the aqueous cleavage of the Ga-As bond of Ga(OH)2(H2O)-AsH2 (a cluster model of GaAs) by acetic acid, 3 further explicit waters, etchant at 1 mol/L, a path on which the metal first binds the new group by ωB97M-V/SMD//B3LYP-D4 (remark: this method missed its lab check; includes the metal's uptake of water; the metal may hold too few waters) -> reactant-complex free energy at 25 °C, referenced to the free reactants -5.5 kJ mol⁻¹, Gibbs energy of the first transition state relative to the separated reactants (3 H transfers, 25 °C) 88.9 kJ/mol, Gibbs energy of the first intermediate relative to the separated reactants (with the bond whole and no new group other than water on the metal, 25 °C) 28.5 kJ/mol, G_rel of the second TS (H transfer and Ga–O bond formation, 25 °C, zero at the isolated reactants) 30.1 kJ mol⁻¹, Gibbs free energy of the second intermediate (bond intact, new non-water ligand on the metal) relative to the separated reactants at 25 °C 9.1 kJ mol⁻¹, Gibbs free energy of the product complex relative to the separated reactants at 25 °C -3.4 kJ mol⁻¹
OH⁻-induced Si–Si cleavage of Si(OH)₃-SiH₂OH in water (cluster model for Si), 1 M etchant, 3 more waters treated explicitly, associative channel by r2SCAN-D4/SMD//B3LYP-D4 (remark: this method missed its lab check) -> reactant-complex free energy at 25 °C, referenced to the free reactants -26.5 kJ mol⁻¹, activation free energy from the separated reactants to the first transition state (Si–O bond formation) at 25 °C 23.5 kJ mol⁻¹, Gibbs free energy of the first intermediate (adduct) relative to the separated reactants at 25 °C 3.5 kJ mol⁻¹, free energy of the Si–Si cleavage transition state TS2 at 25 °C relative to the reactants at infinite separation 28.8 kJ mol⁻¹, G(INT2) − G(separated reactants) at 25 °C (bond broken, new group on the center) -14.5 kJ mol⁻¹, Gibbs free energy of TS3 (H transfer) relative to the separated reactants at 25 °C -22.2 kJ mol⁻¹
the aqueous cleavage of the Si-O bond of Si(NHSiH3)(OSiH3)(OH)-OSiH3 (a cluster model of silicon oxynitride) by water (helped by H3PO4), 3 further explicit waters, etchant at 1 mol/L, associative path by LC-ωPBE-D3(BJ)/SMD//B3LYP-D4 (remark: this method missed its lab check) -> reactant-complex free energy at 25 °C, referenced to the free reactants 31.8 kJ mol⁻¹, activation free energy from the separated reactants to the first transition state (Si–O bond formation) at 25 °C 60.8 kJ mol⁻¹, Gibbs free energy of the first intermediate (adduct) relative to the separated reactants at 25 °C 45.3 kJ mol⁻¹, Gibbs free energy change from the isolated reactants to the second transition state (involving 2 H transfers) at 25 °C 45.4 kJ mol⁻¹, relative Gibbs energy of the adduct INT2 (25 °C, separated reactants as zero) 31.2 kJ mol⁻¹, G_rel of the 3rd TS (2 H transfers, T = 25 °C, separated reactants as reference) 71.2 kJ mol⁻¹
aqueous GeCl₃-OGeH₃ + H₃PO₄ reaction (Ge–O cleavage, GeO₂ cluster model), 1 M etchant, 3 more waters treated explicitly, associative channel by LC-ωPBE-D3(BJ)/SMD//B3LYP-D4 (remark: this method missed its lab check) -> reactant-complex free energy at 25 °C, referenced to the free reactants 34.4 kJ mol⁻¹, activation free energy from the separated reactants to the first transition state (Ge–O bond formation) at 25 °C 44.1 kJ mol⁻¹, Gibbs free energy of the first intermediate (adduct) relative to the separated reactants at 25 °C 27.0 kJ mol⁻¹, Gibbs free energy change from the isolated reactants to the second transition state (involving 2 H transfers) at 25 °C 43.7 kJ mol⁻¹, relative Gibbs energy of the adduct INT2 (25 °C, separated reactants as zero) 43.4 kJ mol⁻¹, TS3 free energy vs. free reactants (Ge-O bond rupture, 25 °C) 58.9 kJ mol⁻¹